compound	symmetry	functional	remark	electron effective mass [electron masses]
MgSb2	I4122	rMS-RPBEl	-	0.20
BaCaSbBr	R-3m	PBEsol	-	0.64
Sr2MnMgO2Se2	Cm	HSEsol	-	0.28
NaIrSe2	R3m	PBEsol	-	0.26
Ag2PbSe2O8	R-3m	r²SCAN	-	0.50
Cd6S5Se	P3m1	PBEsol	-	0.10
La4Te3SeCl4	Fmm2	rVV10	doubtful	1.40
NaLi2AgSr2S4	Cm	BEEF-vdW	-	0.29
InGa5Sb4As2	P1	HSE06	-	0.03
BeMgCd2Te2Se2	Cmm2	PBEsol	-	0.13
InGa2AlSb4	I-4	PBEsol	doubtful: the gap is so narrow that the bands may be inverted	0.02
Cs2KI3	P-3m1	MS0	-	0.37
B4PAs2Sb	Pmm2	GFN1-xTB (tight binding)	-	0.42
LiTlSSe	Cc	PBEsol	-	0.20
SrGa4Se7	C2/c	HSE06	-	0.22
CaPtWO6	P312	mBJ	-	3.90
MgInAlSe4	I-4	MVS	-	0.28
Ca3SbBr2Cl	P4/mmm	r²SCAN	-	0.42
Zn3BiI3	Pm	MS-PBEl	-	0.08
HfSe2IBr	C2	HSE06+D3(BJ)	-	0.59
AlAsO4	Cmmm	LDA	-	0.29
Sc3Tl2InS6	C2/m	HSE06	doubtful	0.67
LuHfNO2	I212121	PBEsol	-	0.48
HgHfO3	R-3c	PBEsol	-	0.36